Relaxed structures from a DFT study of these cases:
- a Si dangling bond (backed by three N) with added Br near the interface of SiO2 on Si3N4
- a Si dangling bond (backed by three N) near the interface of SiO2 on Si3N4

They can include metastable forms and reference structures, such as a clean host or a free molecule. Learned potentials proposed many of the starting structures, and made any amorphous part.

A periodic cell (BrH10N81O75Si97, charge +1, net moment 1 μB), relaxed in r2SCAN:
264
Lattice="11.3 0 0 0 11.3 0 0.0291 0.0511 25.4063" pbc="T T T"
O 6.293 10.158 0.084
Si 6.868 8.639 0.203
N 1.789 6.476 0.322
Si 3.2 9.745 0.268
O 10.507 10.598 0.312
O 8.992 5.904 0.359
N 10.716 7.875 0.415
Si 9.631 2.264 0.671
O 4.988 5.945 0.77
N 4.179 8.378 0.771
O 11.079 2.96 0.941
N 1.671 9.272 0.858
Si 1.148 2.026 1.043
N 3.754 11.175 1.038
Si 6.117 4.819 1.057
Si 5.494 10.94 1.214
N 8.299 3.107 1.274
Si 3.472 3.844 1.302
Si 10.007 6.625 1.387
N 6.259 1.057 1.582
O 2.549 2.556 1.659
N 5.082 3.534 1.702
N 9.26 0.876 1.821
N 6.628 7.982 1.801
Si 1.523 6.137 1.94
Si 10.618 11.134 1.87
N 11.201 5.518 1.99
Si 7.769 1.603 2.052
N 0.674 0.893 2.213
N 2.718 4.977 2.326
Si 5.028 8.433 2.315
N 7.1 5.294 2.417
Si 1.301 9.195 2.551
Si 5.513 2.177 2.688
N 5.191 10.073 2.72
Si 8.03 3.901 2.782
N 10.984 9.778 2.848
Si 3.746 11.041 2.83
Si 7.394 6.936 2.916
N 9.147 7.115 2.889
H 10.271 9.059 2.931
N 1.48 7.547 3.07
N 7.066 2.554 3.396
Si 10.975 4.615 3.434
H 3.535 7.023 3.444
N 2.392 10.185 3.492
N 4.285 1.292 3.589
N 4.403 7.496 3.644
N 0.882 3.435 3.741
N 9.485 3.853 3.724
Si 0.699 1.705 3.818
Si 2.387 4.257 3.834
H 9.704 1.826 4.072
N 10.462 1.286 4.458
Si 9.648 6.717 4.522
N 11.15 5.993 4.634
N 6.816 7.378 4.571
N 2.412 5.677 4.735
Si 1.322 6.915 4.713
N 1.955 1.143 4.899
N 3.446 3.538 4.984
Si 3.52 1.872 5.069
N 8.429 5.549 5.119
Si 5.23 7.162 5.091
Si 1.872 10.716 5.06
H 7.41 2.45 5.204
Si 9.031 4.01 5.445
Br 5.876 10.532 5.614
N 0.326 10.401 5.665
Si 10.29 0.306 5.787
N 9.26 7.777 5.845
Si 7.783 6.845 5.916
N 8.066 2.697 5.957
Si 3.287 4.983 5.965
N 4.846 5.698 6.047
N 1.821 7.682 6.222
N 3.003 10.128 6.272
N 8.952 10.661 6.312
H 10.857 4.982 6.357
N 5.038 8.245 6.548
N 10.177 4.287 6.646
N 4.156 1.546 6.681
Si 3.28 8.515 6.802
Si 9.341 9.066 6.912
Si 4.148 11.173 6.989
N 10.765 0.845 7.316
N 2.283 5.151 7.384
Si 5.796 5.259 7.447
N 7.007 6.544 7.406
Si 0.389 10.637 7.374
Si 7.487 2.477 7.553
N 6.066 3.533 7.64
Si 1.818 6.764 7.751
N 7.763 9.131 7.815
Si 8.027 10.885 7.789
N 6.828 0.859 7.941
Si 6.428 8.102 7.962
N 10.805 9.274 7.954
Si 4.676 2.555 8.106
N 1.659 0.209 8.163
Si 10.259 3.792 8.242
N 0.592 3.153 8.275
N 3.193 7.658 8.309
Si 0.542 1.491 8.427
N 8.939 2.705 8.513
Si 1.958 4.051 8.654
N 4.246 10.822 8.672
N 3.272 3.084 8.902
N 4.917 5.532 8.866
N 0.6 6.94 8.961
Si 5.692 0.365 9.235
N 8.909 11.167 9.225
Si 0.261 8.598 9.32
Si 4.307 6.998 9.469
N 5.633 8.13 9.502
Si 2.605 10.956 9.465
Si 9.417 1.474 9.626
N 10.221 4.858 9.588
H 5.275 4.961 9.625
N 5.103 1.844 9.707
N 1.728 9.524 9.883
N 11.106 1.274 9.99
H 9.376 4.816 10.139
N 1.709 4.817 10.184
Si 0.245 5.726 10.228
N 6.481 10.639 10.302
Si 3.582 2.288 10.441
N 2.439 0.976 10.685
Si 8.065 11.181 10.708
N 10.917 8.686 10.902
Si 5.873 9.146 10.886
N 8.442 1.586 11.012
N 3.859 6.49 11.049
H 8.802 7.062 11.046
Si 0.651 0.859 11.405
Si 2.926 5.009 11.376
Si 1.188 9.206 11.489
N 3.684 3.47 11.726
Si 9.976 7.547 11.784
N 11.164 6.248 11.853
N 4.463 9.183 11.924
O 7.052 8.744 11.952
Si 3.767 7.638 12.339
N 0.961 10.673 12.292
N 8.713 10.757 12.258
N 2.038 8 12.414
Si 9.088 1.173 12.527
N 10.791 1.597 12.617
O 2.228 5.403 12.798
O 5.618 4.747 12.931
Si 1.149 6.603 12.956
Si 7.445 9.941 13.034
N 6.095 11.068 13.046
Si 4.548 3.542 13.277
N 9.622 8.171 13.336
Si 4.612 10.257 13.339
H 10.201 8.979 13.547
O 3.265 11.144 13.541
O 5.428 2.247 13.607
O 8.055 1.631 13.714
N 4.663 7.054 13.76
Si 1.707 10.748 13.827
Si 6.024 5.965 13.922
O 7.47 6.757 13.896
Si 6.516 1.144 13.988
Si 0.131 1.895 14.155
O 1.24 3.06 14.172
O 0.831 6.873 14.531
Si 8.424 7.942 14.541
O 0.899 0.552 14.648
O 3.624 3.753 14.634
O 1.537 9.413 14.685
N 7.574 9.442 14.675
N 4.848 9.547 14.912
O 10.286 2.233 15.219
O 6.208 5.159 15.326
Si 4.521 7.916 15.259
Si 2.266 3.283 15.427
O 6.387 0.524 15.495
Si 1.533 8.009 15.476
Si 6.285 10.183 15.661
O 3.054 7.61 15.844
O 9.131 7.762 15.976
O 2.44 1.86 16.241
O 5.649 7.402 16.33
O 1.525 4.348 16.452
Si 6.339 5.967 16.721
Si 10.249 2.002 16.817
O 10.505 5.774 16.823
O 0.81 8.231 16.89
O 8.751 1.552 17.142
Si 9.313 6.777 17.245
O 0.088 0.957 17.261
O 7.832 6.093 17.341
O 6.152 9.943 17.264
Si 1.694 0.89 17.372
Si 0.219 4.66 17.413
O 1.973 10.567 17.475
O 10.594 3.358 17.594
O 5.463 5.136 17.75
Si 1.215 9.253 18.101
O 4.676 2.789 18.357
Si 7.97 1.788 18.529
O 7.273 3.251 18.567
Si 5.828 10.768 18.63
O 6.833 0.699 18.699
O 2.256 1.572 18.734
Si 5.796 3.904 18.727
O 9.681 7.498 18.663
O 11.091 9.71 18.73
O 4.372 0.159 18.759
O 0.618 5.126 18.894
Si 3.825 1.643 19.127
O 2.093 8.397 19.189
Si 9.979 8.846 19.536
O 9.053 1.499 19.687
O 8.558 9.578 19.754
O 6.027 9.84 19.948
O 5.733 4.599 20.178
O 3.838 6.552 20.194
Si 0.744 4.978 20.498
Si 2.511 7.465 20.469
O 3.933 2.114 20.668
O 1.839 3.807 20.721
Si 7.377 9.845 20.849
O 1.322 6.442 20.944
O 10.601 8.745 21.044
Si 4.837 5.603 21.073
Si 8.968 0.998 21.222
O 10.653 4.552 21.277
Si 3.136 3.242 21.505
O 7.671 11.328 21.486
O 10.244 0.075 21.588
O 2.897 8.456 21.705
O 8.948 2.416 22.013
O 3.986 4.546 21.972
O 5.799 6.529 21.962
O 7.291 8.71 22.003
Si 10.838 9.969 22.112
O 1.119 10.27 22.337
Si 10.037 3.551 22.438
O 2.661 2.453 22.811
Si 6.82 7.399 22.85
Si 2.185 9.211 22.93
O 11.274 2.666 22.971
O 8.101 6.486 23.264
O 10.131 9.478 23.48
Si 1.392 2.926 23.656
O 9.337 4.32 23.692
O 1.43 4.61 23.732
O 1.271 8.153 23.767
O 3.662 6.55 23.972
O 3.212 9.841 24.031
Si 8.333 5.361 24.418
N 6.112 7.786 24.366
Si 2.526 5.505 24.545
H 9.545 1.818 24.711
O 1.48 1.872 24.892
O 6.914 4.773 25.001
Si 4.695 7.173 25.093
Si 9.96 9.282 25.065
O 3.349 4.248 25.162
O 8.443 8.901 25.343
Si 1.069 7.994 25.355

A periodic cell (BrH10N81O75Si97, charge +2), relaxed in r2SCAN:
264
Lattice="11.3 0 0 0 11.3 0 0.0291 0.0511 25.4063" pbc="T T T"
Si 6.896 8.619 0.125
O 6.304 10.137 0.06
Si 3.215 9.734 0.234
O 8.987 5.9 0.344
N 1.802 6.449 0.302
O 10.532 10.581 0.313
N 10.734 7.862 0.394
Si 9.629 2.222 0.663
O 5.002 5.909 0.707
N 4.194 8.348 0.663
N 1.695 9.248 0.847
O 11.077 2.919 0.938
Si 1.152 1.997 1.047
Si 6.123 4.779 1.023
N 3.778 11.137 1.057
Si 5.514 10.874 1.224
N 8.299 3.061 1.278
Si 3.477 3.805 1.299
Si 10.017 6.612 1.36
N 6.274 0.986 1.632
O 2.545 2.531 1.689
N 5.088 3.489 1.697
N 6.663 7.946 1.705
N 9.269 0.84 1.831
Si 1.524 6.112 1.918
Si 10.627 11.104 1.87
N 11.202 5.494 1.973
Si 7.782 1.562 2.072
N 0.674 0.873 2.233
Si 5.034 8.331 2.191
N 2.729 4.956 2.325
N 7.098 5.264 2.389
Si 1.312 9.153 2.529
Si 5.52 2.132 2.698
N 5.181 9.951 2.715
Si 8.021 3.876 2.766
Si 7.399 6.916 2.846
N 11 9.75 2.848
Si 3.774 10.965 2.841
N 9.15 7.097 2.865
H 10.288 9.028 2.909
H 3.835 6.484 2.997
N 1.472 7.514 3.046
N 7.07 2.53 3.406
Si 10.961 4.621 3.428
N 4.436 7.217 3.359
N 2.399 10.134 3.499
N 4.317 1.218 3.627
N 0.863 3.434 3.743
N 9.462 3.878 3.733
Si 0.677 1.71 3.815
Si 2.381 4.228 3.831
H 9.693 1.882 4.108
N 10.439 1.315 4.481
Si 9.64 6.732 4.506
N 6.784 7.359 4.488
N 11.138 5.998 4.627
N 2.401 5.643 4.74
Si 1.327 6.897 4.682
N 1.938 1.137 4.897
Si 5.164 7.083 4.879
N 3.453 3.504 4.978
Si 1.823 10.713 5.002
Si 3.528 1.831 5.072
H 7.423 2.462 5.186
N 8.42 5.595 5.156
Si 9.011 4.049 5.445
N 0.277 10.42 5.642
Si 10.27 0.337 5.807
N 9.234 7.846 5.807
Br 5.765 9.989 5.765
Si 7.737 6.931 5.857
N 8.064 2.716 5.955
Si 3.297 4.965 5.955
N 4.85 5.713 6.01
N 4.81 8.374 5.997
N 1.784 7.686 6.191
H 10.862 4.989 6.331
N 2.862 10.204 6.327
N 8.944 10.688 6.378
N 10.181 4.298 6.632
Si 3.239 8.556 6.678
N 4.068 1.541 6.755
Si 9.442 9.091 6.911
N 10.845 0.844 7.328
Si 0.457 10.651 7.34
Si 3.368 0.127 7.378
N 2.325 5.176 7.402
Si 5.777 5.288 7.413
N 6.999 6.599 7.397
Si 7.477 2.47 7.538
N 6.053 3.547 7.624
Si 1.865 6.804 7.734
N 6.816 0.821 7.899
Si 8.076 10.896 7.874
N 8.002 9.102 8.002
N 10.899 9.303 7.952
Si 4.67 2.591 8.127
N 1.761 0.284 8.216
Si 10.248 3.837 8.231
N 3.27 7.727 8.223
N 0.59 3.2 8.278
Si 6.886 7.963 8.392
Si 0.537 1.553 8.463
N 8.941 2.723 8.511
Si 1.963 4.09 8.671
N 4.12 10.868 8.819
N 3.26 3.098 8.939
N 4.949 5.574 8.857
N 0.661 6.974 8.975
Si 5.651 0.367 9.197
Si 0.281 8.614 9.348
N 8.927 11.241 9.294
Si 4.327 7.047 9.43
N 10.207 4.926 9.565
H 5.279 4.989 9.616
N 5.734 8.117 9.605
Si 9.416 1.546 9.681
N 5.114 1.865 9.708
Si 2.588 10.976 9.707
N 11.124 1.309 10.019
N 1.688 9.564 9.955
N 1.701 4.834 10.201
H 9.416 4.79 10.18
Si 0.252 5.76 10.23
N 6.473 10.678 10.292
Si 3.598 2.331 10.483
N 2.418 1.039 10.808
Si 8.037 11.264 10.754
N 10.874 8.693 10.905
N 3.834 6.555 11.011
Si 5.867 9.222 10.965
N 8.435 1.672 11.057
H 8.765 7.059 11.078
Si 2.932 5.055 11.374
Si 0.619 0.917 11.479
Si 1.116 9.228 11.55
N 3.697 3.523 11.739
Si 9.949 7.551 11.805
N 11.151 6.263 11.857
N 4.431 9.241 11.937
O 7.052 8.809 12
Si 3.743 7.677 12.335
N 0.906 10.705 12.332
N 8.689 10.832 12.295
N 2.009 8.029 12.43
Si 9.064 1.244 12.58
N 10.769 1.662 12.656
O 2.24 5.446 12.797
O 5.61 4.789 12.926
Si 1.134 6.619 12.971
Si 7.441 10.002 13.087
N 6.073 11.113 13.071
Si 4.541 3.593 13.307
N 9.605 8.205 13.342
Si 4.589 10.299 13.381
O 5.405 2.286 13.634
H 10.204 8.995 13.561
O 3.225 11.16 13.575
N 4.653 7.096 13.742
O 8.026 1.687 13.763
Si 6.018 6.007 13.918
O 7.457 6.805 13.885
Si 1.666 10.77 13.871
Si 6.489 1.187 14.032
Si 0.121 1.945 14.2
O 1.252 3.084 14.186
O 0.803 6.879 14.538
Si 8.413 7.971 14.559
O 0.861 0.582 14.676
O 3.615 3.801 14.659
O 1.477 9.424 14.701
N 7.573 9.479 14.711
N 4.84 9.57 14.93
O 10.28 2.296 15.257
O 6.208 5.186 15.308
Si 4.504 7.936 15.258
O 6.359 0.547 15.527
Si 2.266 3.303 15.458
Si 1.505 8.015 15.489
Si 6.274 10.204 15.698
O 3.034 7.625 15.821
O 9.13 7.759 15.977
O 2.437 1.867 16.248
O 5.628 7.41 16.322
O 1.508 4.351 16.48
Si 6.32 5.974 16.718
O 10.48 5.758 16.836
Si 10.242 2.013 16.852
O 0.802 8.22 16.909
O 8.747 1.536 17.148
O 0.084 0.96 17.262
O 7.807 6.109 17.344
Si 9.297 6.774 17.253
O 6.143 9.939 17.288
Si 1.689 0.89 17.38
Si 0.202 4.661 17.448
O 1.969 10.565 17.465
O 10.588 3.353 17.653
O 5.434 5.122 17.719
Si 1.216 9.254 18.111
O 4.659 2.768 18.329
Si 7.953 1.785 18.528
O 7.257 3.248 18.523
O 6.814 0.701 18.712
O 2.247 1.565 18.742
Si 5.776 3.887 18.694
O 9.672 7.501 18.66
O 11.091 9.719 18.725
Si 5.816 10.764 18.658
O 4.355 0.141 18.77
O 0.612 5.147 18.917
Si 3.818 1.633 19.126
O 2.092 8.396 19.197
Si 9.973 8.853 19.522
O 9.033 1.514 19.69
O 8.557 9.598 19.722
O 6.025 9.835 19.97
O 5.72 4.574 20.146
O 3.837 6.534 20.176
Si 0.756 4.978 20.519
Si 2.522 7.457 20.47
O 3.945 2.109 20.66
O 1.85 3.801 20.724
Si 7.394 9.838 20.842
Si 4.84 5.583 21.047
O 1.336 6.44 20.968
O 10.591 8.741 21.029
Si 8.971 0.994 21.22
O 10.672 4.538 21.302
Si 3.147 3.23 21.504
O 7.685 11.313 21.495
O 10.259 0.077 21.556
O 2.933 8.449 21.698
O 5.826 6.507 21.909
O 8.957 2.403 22.025
O 4.002 4.532 21.966
O 7.348 8.674 21.969
Si 10.858 9.973 22.077
O 1.141 10.262 22.28
Si 10.06 3.522 22.449
O 2.68 2.43 22.808
Si 6.859 7.36 22.794
Si 2.205 9.221 22.902
O 11.288 2.618 22.974
O 8.123 6.429 23.226
O 10.185 9.49 23.462
Si 1.407 2.887 23.653
O 9.378 4.283 23.721
O 1.432 4.572 23.727
O 1.305 8.157 23.752
O 3.666 6.496 23.923
O 3.207 9.885 24.004
N 6.137 7.758 24.298
Si 8.351 5.328 24.401
Si 2.533 5.468 24.526
H 9.537 1.768 24.708
O 1.507 1.845 24.903
O 6.937 4.723 24.981
Si 4.72 7.134 25.009
Si 9.99 9.276 25.036
O 3.344 4.21 25.164
Si 1.091 7.975 25.333
O 8.465 8.901 25.262

A periodic cell (BrH10N81O75Si97, charge +3, net moment 1 μB), relaxed in r2SCAN:
264
Lattice="11.3 0 0 0 11.3 0 0.0291 0.0511 25.4063" pbc="T T T"
O 8.432 8.877 0.002
O 6.291 10.147 0.051
Si 6.886 8.628 0.191
Si 3.19 9.677 0.238
N 1.804 6.469 0.312
O 10.535 10.6 0.306
O 8.983 5.908 0.376
N 10.72 7.876 0.421
Si 9.647 2.267 0.64
N 4.186 8.346 0.741
O 5.008 5.958 0.785
O 11.084 2.971 0.942
N 1.677 9.257 0.862
Si 1.149 2.035 1.035
Si 6.127 4.815 1.045
N 3.784 11.116 1.064
Si 5.533 10.973 1.153
N 8.308 3.1 1.252
Si 3.48 3.838 1.294
Si 10.015 6.623 1.384
N 6.27 1.059 1.593
O 2.569 2.536 1.648
N 5.093 3.532 1.703
N 9.276 0.876 1.823
N 6.634 8.009 1.83
Si 1.542 6.136 1.93
Si 10.636 11.131 1.856
Si 7.793 1.608 2.041
N 11.215 5.529 1.992
N 0.682 0.902 2.215
N 2.726 4.968 2.32
Si 5.001 8.348 2.271
N 7.109 5.291 2.415
Si 1.301 9.188 2.551
N 5.091 10.068 2.617
Si 5.528 2.196 2.696
Si 8.044 3.899 2.749
N 10.991 9.781 2.848
Si 7.409 6.927 2.917
N 9.153 7.096 2.916
H 10.274 9.066 2.924
Si 3.692 11.11 2.866
N 1.505 7.548 3.072
N 7.088 2.554 3.385
Si 10.989 4.631 3.428
H 3.508 7.094 3.503
N 2.386 10.198 3.495
N 4.29 1.308 3.591
N 0.888 3.448 3.744
N 9.484 3.88 3.706
N 4.425 7.492 3.653
Si 0.697 1.719 3.817
Si 2.399 4.267 3.833
H 9.681 1.623 3.919
N 10.463 1.317 4.473
Si 9.68 6.736 4.548
N 11.171 5.996 4.646
N 6.844 7.282 4.588
N 2.437 5.689 4.731
Si 1.341 6.922 4.718
N 1.955 1.15 4.894
N 3.448 3.544 4.988
Si 3.513 1.884 5.087
Si 5.242 7.134 5.11
Si 1.864 10.722 5.075
H 7.406 2.41 5.201
N 8.518 5.527 5.254
Si 9.05 3.924 5.41
Br 5.889 10.532 5.526
N 0.322 10.399 5.67
Si 10.288 0.307 5.785
N 9.264 7.791 5.858
N 8.06 2.662 5.954
Si 3.288 4.986 5.973
Si 7.805 6.846 5.971
N 4.851 5.688 6.064
N 1.825 7.693 6.22
H 10.922 4.909 6.31
N 3.012 10.132 6.261
N 8.949 10.669 6.314
N 5.042 8.236 6.543
N 10.222 4.235 6.618
N 4.164 1.543 6.674
Si 3.285 8.52 6.805
Si 9.344 9.082 6.931
Si 4.155 11.173 6.981
N 10.766 0.863 7.3
N 2.262 5.158 7.374
N 7.005 6.546 7.437
Si 0.385 10.644 7.38
Si 5.793 5.255 7.474
Si 7.465 2.467 7.554
N 6.057 3.53 7.636
Si 1.812 6.779 7.753
N 7.76 9.14 7.815
Si 8.024 10.894 7.799
N 6.811 0.849 7.925
Si 6.432 8.107 7.996
N 10.797 9.29 7.963
Si 4.661 2.556 8.111
N 1.655 0.223 8.158
N 0.55 3.184 8.266
Si 10.217 3.816 8.274
N 3.199 7.658 8.305
Si 0.531 1.496 8.424
N 8.915 2.722 8.511
Si 1.952 4.076 8.658
N 4.246 10.816 8.656
N 3.242 3.076 8.888
N 4.905 5.527 8.881
N 0.593 6.954 8.953
Si 5.681 0.362 9.239
N 8.905 11.193 9.23
Si 0.256 8.611 9.331
Si 4.303 7 9.487
N 5.629 8.133 9.516
Si 2.597 10.961 9.467
Si 9.401 1.499 9.643
N 10.188 4.907 9.576
H 5.253 4.958 9.647
N 5.085 1.845 9.695
N 1.722 9.53 9.877
N 11.104 1.313 9.984
H 9.342 4.889 10.132
N 1.686 4.82 10.181
Si 0.234 5.753 10.233
N 6.48 10.641 10.295
Si 3.569 2.294 10.449
N 2.429 0.983 10.677
Si 8.055 11.194 10.725
N 10.911 8.698 10.904
Si 5.868 9.154 10.907
N 8.432 1.603 11.021
H 8.792 7.081 11.04
N 3.839 6.494 11.052
Si 0.641 0.87 11.421
Si 2.912 5.012 11.387
Si 1.185 9.213 11.496
N 3.671 3.476 11.72
N 11.151 6.263 11.848
Si 9.959 7.565 11.793
N 4.455 9.188 11.925
O 7.058 8.756 11.953
N 0.96 10.684 12.287
N 8.709 10.772 12.264
Si 3.759 7.644 12.351
N 2.028 8.002 12.409
Si 9.081 1.189 12.544
N 10.787 1.613 12.613
O 2.204 5.403 12.798
O 5.599 4.755 12.927
Si 1.135 6.611 12.965
Si 7.445 9.947 13.049
N 6.092 11.072 13.043
Si 4.539 3.548 13.287
N 9.608 8.182 13.341
Si 4.608 10.264 13.349
O 3.259 11.148 13.536
O 5.415 2.246 13.592
H 10.211 8.964 13.58
O 8.042 1.644 13.719
N 4.652 7.06 13.761
Si 1.701 10.755 13.835
Si 6.015 5.967 13.926
O 7.456 6.766 13.889
Si 6.504 1.15 13.994
Si 0.124 1.907 14.165
O 1.233 3.068 14.175
O 0.814 6.882 14.532
O 0.886 0.557 14.642
O 3.613 3.758 14.633
Si 8.412 7.94 14.552
O 1.525 9.412 14.675
N 7.566 9.444 14.684
N 4.844 9.548 14.914
O 10.268 2.23 15.217
O 6.2 5.159 15.325
Si 4.51 7.917 15.268
Si 2.258 3.285 15.437
O 6.373 0.527 15.496
Si 1.52 8.016 15.483
Si 6.279 10.187 15.675
O 3.041 7.615 15.843
O 9.128 7.757 15.977
O 2.433 1.858 16.239
O 5.643 7.402 16.327
O 1.519 4.349 16.459
Si 6.332 5.965 16.725
Si 10.239 1.997 16.819
O 10.503 5.777 16.834
O 0.796 8.24 16.892
O 8.745 1.537 17.148
O 0.082 0.955 17.254
O 7.825 6.093 17.342
Si 9.306 6.775 17.251
O 6.144 9.943 17.272
Si 1.688 0.892 17.375
Si 0.21 4.655 17.42
O 1.971 10.569 17.474
O 10.583 3.354 17.592
O 5.452 5.138 17.752
Si 1.212 9.259 18.103
O 4.668 2.786 18.353
Si 7.96 1.786 18.53
O 7.265 3.25 18.555
Si 5.817 10.768 18.639
O 6.826 0.695 18.715
O 2.248 1.576 18.736
Si 5.789 3.899 18.72
O 9.671 7.503 18.666
O 11.092 9.717 18.741
O 4.361 0.153 18.764
O 0.611 5.114 18.905
Si 3.818 1.641 19.123
O 2.09 8.393 19.186
Si 9.973 8.85 19.532
O 9.039 1.513 19.699
O 8.558 9.591 19.758
O 6.018 9.835 19.957
O 5.729 4.587 20.178
O 3.846 6.554 20.202
Si 0.743 4.975 20.504
Si 2.512 7.459 20.458
O 3.932 2.11 20.667
O 1.827 3.798 20.749
Si 7.373 9.851 20.844
O 1.329 6.437 20.952
O 10.593 8.747 21.048
Si 4.839 5.592 21.069
Si 8.949 1.004 21.227
O 10.653 4.554 21.3
Si 3.141 3.235 21.503
O 7.659 11.328 21.5
O 10.228 0.085 21.604
O 2.895 8.459 21.698
O 8.935 2.417 22.035
O 3.984 4.544 21.979
O 5.808 6.507 21.975
O 7.299 8.709 22.005
Si 10.822 9.975 22.102
Si 10.037 3.542 22.439
O 1.102 10.279 22.352
O 2.678 2.443 22.82
Si 6.844 7.386 22.823
Si 2.174 9.216 22.904
O 11.267 2.645 22.981
O 8.126 6.484 23.267
O 10.12 9.469 23.481
Si 1.393 2.902 23.64
O 9.357 4.304 23.724
O 1.427 4.585 23.754
O 1.279 8.154 23.766
O 3.674 6.533 23.957
O 3.209 9.845 24.023
Si 8.349 5.356 24.413
N 6.143 7.767 24.367
Si 2.534 5.486 24.528
H 9.566 1.789 24.695
O 1.484 1.853 24.894
O 6.923 4.772 25.001
Si 4.72 7.139 25.053
Si 9.972 9.287 25.058
O 3.382 4.252 25.16
Si 1.066 7.975 25.341
